Calculated properties

- Ge, interstitial Ta diffusion, q=+2, unpaired electrons: 3: RPA+ on HSE06's orbitals (remark: The program warned of gap_may_close) ΔEm for three-dimensional migration 1.43 eV
- α-Zn2V2O7 [C2/c], Zn vacancy diffusion, ion charge: 2, path: the easiest that leads in all three directions: r²SCAN on a learned potential's paths migration barrier Em for 3D percolation 1.06 eV